Simulation summary

Compound	Space group	Functional	Result
V-Pd-Au compound V2Pd5Au	#55	r2SCAN meta-GGA	abs(m_spin) on V (SOC) 2.06 μ_B
indium aluminum iridium oxide InAlIrO6	#163	r2SCAN meta-GGA	abs(m_spin) on Ir (SOC) 0.97 μ_B; abs(m_spin) on O (SOC) 0.15 μ_B